First-principles data

clean RuAl(110), surface Al atom (bonded to 6 Ru and 3 Al, and to O of the adsorbate; 0.1 Å above the adsorbate-free surface's top heavy atom) beside intact adsorbed SO2, coverage = 1.00/nm2 by r²SCAN ΔSCF on r²SCAN+rVV10 geometries (remark: its lab check passed, but had no case like this) => core-level Al 2p3/2 binding-energy shift (relative to the substrate's own line) 0.69 eV, initial-state part of the Al 2p3/2 shift (relative to the substrate's own line) 0.69 eV, final-state (screening) part of the Al 2p3/2 shift (relative to the substrate's own line) 0.00 eV
F-terminated amorphous Al₂O₃ (7.2 F nm⁻²), surface Al atom (bonded to F and 3 O; 1.6 Å below the adsorbate-free surface's top heavy atom) beside intact adsorbed AlCl3, coverage = 0.90/nm2 by HSE06 ΔSCF on r²SCAN+rVV10 geometries (remark: its lab check passed, but had no case like this; one small patch, and a learned potential made the glass; the surface is metastable, as it has a lower form; a bond of the surface opens) => core-level Al 2p3/2 binding-energy shift (relative to the substrate's own line) -0.17 eV
clean NiAl(110), surface Al atom (bonded to 6 Ni and Al, and to N of the adsorbate; 0.3 Å above the adsorbate-free surface's top heavy atom; one of 2 alike) beside intact adsorbed Sn(NMe2)4, coverage = 1.08/nm2 by PBEsol ΔSCF on r²SCAN+rVV10 geometries (remark: its lab check passed, but had no case like this; partly dissociated, with a bond stretched by over 18%) => core-level Al 2p3/2 binding-energy shift (relative to the substrate's own line) 0.21 eV
hydroxylated monoclinic HfO2(-111), with 2.3 terminal OH and 2.3 bridging OH per nm², Al atom (bonded to 3 Cl, and to 2 O of the surface) of intact adsorbed AlCl3, coverage 0.76 per nm² by r²SCAN ΔSCF on r²SCAN+rVV10 geometries (remark: not checked against measurements) => core-level Al 2p3/2 binding-energy shift (relative to Al bonded to 3 Cl in gaseous AlCl3) -3.03 eV, initial-state part of the Al 2p3/2 shift (relative to Al bonded to 3 Cl in gaseous AlCl3) -1.71 eV, final-state (screening) part of the Al 2p3/2 shift (relative to Al bonded to 3 Cl in gaseous AlCl3) -1.32 eV
clean Si-Co-Si trilayer-terminated CoSi₂(111), Al atom (bonded to 3 C, and to Si and Co of the surface) of intact adsorbed AlMe3, coverage = 0.91/nm2 by PBEsol ΔSCF on r²SCAN+rVV10 geometries (remark: not checked against measurements; at best metastable, as a reacted form is lower) => core-level Al 2p3/2 binding-energy shift (relative to Al bonded to 3 C in gaseous AlMe3, after adding the adsorbate-free surface's work function) -1.58 eV
bare AlN(10-10), surface Al atom (bonded to 3 N, and to F of the adsorbate; level with the adsorbate-free surface's top heavy atom; Al-N 1.81 to 1.90 Å, Al-adsorbate F 1.82 Å; one of 2 alike) beside intact adsorbed WF6, coverage 1.08 per nm² by HSE06 ΔSCF on r²SCAN+rVV10 geometries (remark: its lab check passed, but had no case like this; partly dissociated, with a bond stretched by over 18%; at best metastable, as a reacted form is lower) => core-level Al 2p3/2 binding-energy shift (relative to the substrate's own line) 0.92 eV
gaseous triethoxoaluminium (Al(OEt)3), Al atom (bonded to 3 O), isolated molecule by PBEsol ΔSCF on r²SCAN+rVV10 geometries (remark: its lab check passed, but lacked some of these elements) => core-level Al 2p3/2 binding-energy shift (relative to Al bonded to 3 Cl in gaseous AlCl3) -2.53 eV
gaseous aluminium trifluoride (AlF3), Al atom (bonded to 3 F), gas phase, single molecule by PBEsol ΔSCF on r²SCAN+rVV10 geometries (remark: its lab check passed, but lacked some of these elements) => core-level Al 2p3/2 binding-energy shift (relative to Al bonded to 3 Cl in gaseous AlCl3) 0.97 eV